r2SCAN+rVV10 run on BaBiO(BO3) (space group Pnma), (101) surface finished: valence band maximum below the vacuum level = 5.8 eV
r2SCAN run on Zn2PtHf (0 0 1) (space group Cmcm, orthorhombic) (remark: on (001), C next to Hf, H to Hf and Pt) finished: r2SCAN E_act for surface dissociation of CH4 (gas-phase initial state) = 0.53 eV, ΔE‡_diss(CH4*, r²SCAN) = 0.73 eV, E_TS(CH4 dissociation, r²SCAN) = 0.53 eV, final-state energy for CH4 dissociation onto adjacent sites (r2SCAN) = -0.24 eV
r2SCAN+rVV10 run on AlCdSbS (11-20) (space group R3m, rhombohedral) finished: surface energy σ = 0.6 J/m2
r2SCAN+U+rVV10 run on Mg4NiO4(OH)2 (space group P-3m1) (remark: the magnetic order is undecided) finished: magnetization M = 0.2 μB/atom